Nb$_5$Mn [P4/mmm, No. 123], (1 0 1) facet, 9.1 Å film by r2SCAN meta-GGA -> vacuum work function 3.55 eV